formula; symmetry; functional; volume [Å^3/atom]
cubic Cr2Co; Fd-3m; r2SCAN meta-GGA; 11
orthorhombic IrSiP; Pmn21; WC; 15